Computed values

Calculations on brittle cleavage along a (10-10) sheet of Al solutes occupying Ta lattice sites in TaN (P-6m2, #187) (WC structure type, 2.95 Al/nm² = 1 per 4 primitive 2D cells, no net cell charge, interplanar spacing at the cut 1.70 Å, terminations N and Ta on the two faces) with r²SCAN (remark: not checked against measurements; r2SCAN probably overstates the clean faces' magnetism) yield a change in rigid work of separation per Al atom relative to the pure crystal of -3.10 eV, a critical cleavage stress σ_c for rigid separation of 49.6 GPa and a relative change in peak traction with respect to the pure crystal of -21.1 %.